Q: What does r2SCAN give for O substituting for N (site 2 of 5) in Ta2W4CN5 (space group Cm) (20% O)?
A: The lattice constant a is 5.886 Å, the lattice constant b is 5.723 Å, the lattice constant c is 7.740 Å and the change in volume per atom is 2.436 %.

Q: What does PBEsol give for the (11-20) face of AlB2-type titanium diboride (space group P6/mmm) (6.0 Å slab)?
A: The density of states within about 0.2 eV of the Fermi level is 0.452 states/eV per atom.

Q: What does MACE-MPA-0 (machine-learned potential) give for the (110) surface of FeCu (space group P4/mmm) (5.2 Å film)?
A: The surface energy is 1.73 J/m2.

Q: What does PET-OMat-S (machine-learned potential) give for a nanosheet of ordered Hf0.25Zr0.75SnTe4?
A: The energy of mixing from ZrSnTe4 and HfSnTe4 as such sheets is -0.104 meV/atom.

Q: What does PET-OMAD-S+D3(BJ) (machine-learned potential) give for ordered In0.6Al0.2Ga0.2As (space group Cm)?
A: The formation energy is -0.19 eV/atom.

Task: estimate the PBE result for titanium(IV) oxide (space group Pnma).
Answer: calculated smallest direct gap 3.392 eV
When TiO2 (anatase, I41/amd) is measured, the smallest direct gap is 3.5 eV.

Task: estimate the rev-vdW-DF2 result for Se4SnTa (space group P2/m).
Answer: density of states within about 0.2 eV of the Fermi level 0.428 states/eV per atom

Task: estimate the PBE0@PBE result for matlockite-type yttrium oxide chloride.
Answer: calculated band gap 7.46 eV

Q: What does PET-OMAD-S (machine-learned potential) give for ordered Cd0.5Hg0.5Te (space group P-4m2)?
A: The elastic Debye temperature is 131.6 K.

Q: What does rigid-ion Morse (force field) give for ordered Mg1.5Zn0.5SnO4 (space group Pm)?
A: The transverse speed of sound in a polycrystal is 3.249 km/s and the elastic Debye temperature is 485.4 K.

Q: What does LDA give for the (111) surface of PbF2 (space group Fm-3m) (6.8 Å film)?
A: The calculated smallest direct gap is 4.525 eV.
Measurements on bulk PbF2 (cubic, Fm-3m) find a band gap of 5.0 eV.

Q: What does PBE give for Cu3Pt (space group Pm-3m)?
A: The density of states within about 0.4 eV of the Fermi level is 0.425 states/eV per atom.

Task: estimate the r2SCAN result for the point defect V_Ti^0 (site 1 of 4) in AlC2NbTi2 (space group P3m1) (supercell of 48 atoms) (remark: doubtful: the average over energy may be far from the value at the Fermi level itself, and can even change the other way).
Answer: density of states within about 0.4 eV of the Fermi level 0.356 states/eV per atom

Q: What does PBE give for the (100) face of Ge2IrNi (space group Pmn2_1) (3.6 Å slab)?
A: The mean distance to the nearest neighbour is 2.414 Å, the distance between the film's outermost nuclei is 2.580 Å and the shortest distance between two atoms is 2.414 Å.

Task: estimate the PBE0@PBE result for the (0001) face of beta-trisilicon tetranitride (space group P6_3/m) (5.9 Å slab).
Answer: ionization energy 7.43 eV

Q: What does r2SCAN+D4 give for a nanosheet of Sb2SeTe2 (space group R3m) (N = 2 layers) (remark: doubtful)?
A: The electron affinity is 4.09 eV.